Computed values

We ran PBE on Bi<sub>2</sub>InGaO<sub>6</sub> (space group P-6m2) (remark: doubtful: it includes the strain energy of another functional's geometry) and found that its E<sub>form</sub> is -1.34 eV/atom.